Computed values

At the r2SCAN+D3(BJ) level, rhombohedral MgBi2Te4 in R-3m (remark: doubtful) shows an electron effective mass m* of 0.16 m_0. At the DFT-PBEsol level, orthorhombic TiNbPd4 in Pmmm shows a polycrystalline longitudinal sound velocity of 5.362 km/s, a transverse elastic wave velocity in the polycrystal of 2.620 km/s and a Debye temperature ΘD from the average sound velocity of 355.2 K.